Computed values

r2SCAN-D4//ωB97X-D3(BJ) run on gaseous SbBr2, name: antimony dibromide (remark: not checked against measurements) finished: VIE = 8.12 eV, adiabatic ionization potential = 8.10 eV, EA_v = 1.60 eV
PBE0-D3(BJ)//ωB97X-D3(BJ) run on gaseous AsHBr, name: bromohydridoarsenic (remark: not checked against measurements) finished: VIE = 8.89 eV, adiabatic ionization potential = 8.81 eV, EA_v = 1.40 eV, EA_adiab = 1.52 eV, anion VDE = 1.60 eV
PBE0-D3(BJ)//ωB97X-D3(BJ) run on gaseous WSF3, name: trifluorosulfidotungsten (remark: not checked against measurements) finished: VIE = 8.94 eV, adiabatic ionization potential = 8.02 eV, EA_v = 1.51 eV, EA_adiab = 2.15 eV, anion VDE = 2.97 eV
B2GP-PLYP-D3(BJ)//ωB97X-D3(BJ) run on gaseous Ru(N2), name: (dinitrogen)ruthenium (remark: not checked against measurements) finished: VIE = 7.34 eV, adiabatic ionization potential = 7.12 eV, EA_v = 0.85 eV, EA_adiab = 0.95 eV, anion VDE = 0.94 eV
B2GP-PLYP-D3(BJ)//ωB97X-D3(BJ) run on gaseous Si(OH)(OtBu)3, name: tris(tert-butoxy)(hydroxy)silane (remark: not checked against measurements) finished: VIE = 9.58 eV, adiabatic ionization potential = 9.01 eV
B2GP-PLYP-D3(BJ)//ωB97X-D3(BJ) run on gaseous Ru(Me-amd)2(CO), name: carbonylbis(N,N'-dimethylacetamidinato)ruthenium (remark: not checked against measurements) finished: VIE = 6.45 eV, adiabatic ionization potential = 6.45 eV, adiabatic electron affinity (AEA) for forming the rearranged anion = 0.95 eV, vertical electron detachment energy of the rearranged anion = 2.37 eV
CCSD(T)//ωB97X-D3(BJ) run on gaseous OsOF, name: fluorooxoosmium (remark: not checked against measurements) finished: VIE = 9.43 eV, EA_v = 2.81 eV, EA_adiab = 2.89 eV, anion VDE = 2.90 eV
CCSD(T)//ωB97X-D3(BJ) run on gaseous BMeI, name: iodo(methyl)boron (remark: not checked against measurements) finished: VIE = 7.62 eV, EA_v = 0.49 eV, EA_adiab = 1.12 eV, anion VDE = 1.86 eV
PBE0-D3(BJ)//ωB97X-D3(BJ) run on gaseous MoCl(CO)4, name: tetracarbonylchloromolybdenum (remark: not checked against measurements) finished: VIE = 8.49 eV, EA_v = 3.12 eV, EA_adiab = 3.50 eV, anion VDE = 3.83 eV
ωB97M-V//ωB97X-D3(BJ) run on gaseous MoCpCl(CO)3, name: tricarbonylchloro(cyclopentadienyl)molybdenum (remark: not checked against measurements) finished: VIE = 7.90 eV, adiabatic ionization potential = 7.34 eV, EA_v = 0.56 eV, EA_adiab = 1.47 eV, anion VDE = 2.19 eV
ωB97M-V//ωB97X-D3(BJ) run on gaseous ReO(NH2), name: amidooxorhenium (remark: not checked against measurements) finished: VIE = 8.12 eV, adiabatic ionization potential = 8.08 eV, EA_v = 1.15 eV
B2GP-PLYP-D3(BJ)//ωB97X-D3(BJ) run on gaseous WBr5, name: tungsten pentabromide (remark: not checked against measurements) finished: VIE = 7.98 eV, adiabatic ionization potential = 7.99 eV, EA_v = 3.04 eV, EA_adiab = 3.29 eV, anion VDE = 3.36 eV
B2GP-PLYP-D3(BJ)//ωB97X-D3(BJ) run on gaseous VBr4, name: vanadium tetrabromide (remark: not checked against measurements; the double hybrid and the other functionals disagree) finished: VIE = 7.56 eV, adiabatic ionization potential = 7.67 eV
B2GP-PLYP-D3(BJ)//ωB97X-D3(BJ) run on gaseous TiCpMe, name: (cyclopentadienyl)(methyl)titanium (remark: not checked against measurements) finished: VIE = 6.29 eV, adiabatic ionization potential = 6.20 eV
PBE0-D3(BJ)//ωB97X-D3(BJ) run on gaseous Mn(OH)(CO)3, name: tricarbonyl(hydroxo)manganese (remark: not checked against measurements; the double hybrid and the other functionals disagree) finished: VIE = 8.80 eV, EA_v = 1.07 eV, EA_adiab = 1.62 eV, anion VDE = 2.13 eV
CCSD(T)//ωB97X-D3(BJ) run on gaseous BiBr, name: bismuth monobromide (remark: not checked against measurements) finished: VIE = 8.01 eV, adiabatic ionization potential = 8.03 eV, EA_v = 1.48 eV, EA_adiab = 1.72 eV, anion VDE = 1.70 eV
ωB97M-V//ωB97X-D3(BJ) run on gaseous SiFBrI, name: bromofluoroiodosilyl radical (remark: not checked against measurements) finished: VIE = 8.72 eV, EA_v = 2.17 eV, EA_adiab = 3.16 eV, anion VDE = 3.73 eV
B2GP-PLYP-D3(BJ)//ωB97X-D3(BJ) run on gaseous Se(NH2)(NEtMe), name: amido(ethylmethylamido)selenium (remark: not checked against measurements) finished: VIE = 8.42 eV
PBE0-D3(BJ)//ωB97X-D3(BJ) run on gaseous SnHMe, name: hydrido(methyl)tin (remark: not checked against measurements) finished: VIE = 8.32 eV, ionization energy (adiabatic, cation rearranged) = 7.15 eV, EA_v = 0.91 eV, EA_adiab = 0.99 eV, anion VDE = 0.98 eV
ωB97M-V//ωB97X-D3(BJ) run on gaseous WSCl4, name: tetrachlorosulfidotungsten (remark: not checked against measurements) finished: VIE = 10.83 eV, adiabatic ionization potential = 10.00 eV, EA_v = 3.40 eV, EA_adiab = 3.62 eV, anion VDE = 3.80 eV
r2SCAN-D4//ωB97X-D3(BJ) run on gaseous Ni(EtCp)F, name: (ethylcyclopentadienyl)fluoronickel (remark: not checked against measurements) finished: VIE = 8.13 eV, adiabatic ionization potential = 7.84 eV
ωB97M-V//ωB97X-D3(BJ) run on gaseous [LiI]2, name: lithium iodide dimer (remark: not checked against measurements) finished: VIE = 9.18 eV, ionization energy (adiabatic, cation rearranged) = 8.35 eV, EA_v = 0.08 eV, adiabatic electron affinity (AEA) for forming the rearranged anion = 0.24 eV, vertical electron detachment energy of the rearranged anion = 1.36 eV
PBE0-D3(BJ)//ωB97X-D3(BJ) run on gaseous PbF3, name: lead trifluoride (remark: not checked against measurements) finished: VIE = 11.81 eV, adiabatic ionization potential = 10.93 eV, EA_v = 4.34 eV, EA_adiab = 4.86 eV, anion VDE = 5.20 eV
CCSD(T)//ωB97X-D3(BJ) run on gaseous Si(SiCl3)Cl, name: chloro(trichlorosilyl)silicon finished: VIE = 9.04 eV, adiabatic ionization potential = 8.55 eV
CCSD(T)//ωB97X-D3(BJ) run on gaseous AlF3(NHMe2), name: (dimethylamine)trifluoroaluminium (remark: not checked against measurements) finished: VIE = 12.54 eV, IE_ad (cation made up of loosely associated fragments) = 9.79 eV
r2SCAN-D4//ωB97X-D3(BJ) run on gaseous AsOCl, name: chlorooxoarsenic (remark: not checked against measurements) finished: VIE = 10.84 eV, adiabatic ionization potential = 10.61 eV, EA_v = 1.45 eV, EA_adiab = 1.78 eV, anion VDE = 1.94 eV
ωB97M-V//ωB97X-D3(BJ) run on gaseous NbO(NH2)2, name: diamidooxoniobium (remark: not checked against measurements) finished: VIE = 7.32 eV, adiabatic ionization potential = 7.04 eV, EA_v = 0.52 eV, EA_adiab = 0.63 eV, anion VDE = 0.65 eV
r2SCAN-D4//ωB97X-D3(BJ) run on gaseous InMe(acac), name: (acetylacetonato)(methyl)indium (remark: not checked against measurements) finished: VIE = 6.88 eV, adiabatic ionization potential = 5.86 eV, EA_v = 0.84 eV, EA_adiab = 1.43 eV, anion VDE = 2.01 eV
B2GP-PLYP-D3(BJ)//ωB97X-D3(BJ) run on gaseous MoO2(Me-amd)2, name: bis(N,N'-dimethylacetamidinato)dioxomolybdenum (remark: not checked against measurements) finished: VIE = 7.77 eV, adiabatic ionization potential = 7.41 eV, adiabatic electron affinity (AEA) for forming the rearranged anion = 0.59 eV, vertical electron detachment energy of the rearranged anion = 1.28 eV
B2GP-PLYP-D3(BJ)//ωB97X-D3(BJ) run on gaseous OPh, name: phenoxyl radical (remark: not checked against measurements; spin-contaminated) finished: VIE = 8.46 eV, EA_v = 2.29 eV, anion VDE = 2.45 eV
PBE0-D3(BJ)//ωB97X-D3(BJ) run on gaseous BF2(OH2), name: aquadifluoroboron (remark: not checked against measurements) finished: VIE = 8.20 eV, adiabatic ionization potential = 5.81 eV, EA_v = 0.03 eV, electron affinity (adiabatic, anion in loosely held pieces) = 1.40 eV, anion VDE (anion is a weakly bound complex of fragments) = 2.21 eV
PBE0-D3(BJ)//ωB97X-D3(BJ) run on gaseous SnH3Br, name: bromotrihydridotin (remark: not checked against measurements) finished: VIE = 10.26 eV, adiabatic ionization potential = 9.98 eV, EA_adiab = 0.76 eV, anion VDE = 2.21 eV